{"compound": "Si", "system": "Cd on a lattice site, charge 0, spin 1, about C3v symmetry, nucleus: Cd with 4 Si at 2.47 to 2.58 Å, part of the defect, 2.57 Å from the atom with the most spin", "method": "DFT-HSE06", "remark": "the ground state is unsure; the isotropic part lacks core polarization", "Fermi contact coupling constant of ¹¹¹Cd [MHz]": 163, "axial part (A∥ − a_iso)/2 of the cadmium-111 hyperfine interaction [MHz]": 36.8}